Computed values

Task: estimate the r2SCAN meta-GGA result for Nb3Al (P4/mmm) (+1.5% shear strain between [110] and [001]).
Answer: nearest-neighbor distance averaged over all atoms 2.816 Å, min. Nb–1NN distance 2.814 Å and maximum first-shell Nb–neighbour separation r_max 3.394 Å